{"formula": "AlSn4S6", "sg": "Cc", "xc": "r²SCAN+rVV10", "formation energy per atom [eV per atom]": -0.55}
{"formula": "Ac4O2Se3F2", "sg": "P-3m1", "xc": "r2SCAN meta-GGA", "formation energy per atom [eV per atom]": -3.39}